Task: estimate the HSEsol result for ordered In$_{0.5}$Ga$_{0.5}$Sb (space group Cm) (remark: doubtful: it includes the strain energy of another functional's geometry).
Answer: relative energy vs. the Cm ordering with 58% heteroatomic pairs 13.05 meV/atom

Q: What does GGA-PBEsol give for ordered Cd$_{0.5}$Zn$_{0.5}$O (space group Cm) (P1 order with 54% unlike pairs)?
A: The relative energy vs. the Cm ordering with 58% heteroatomic pairs is 5.684 meV/atom.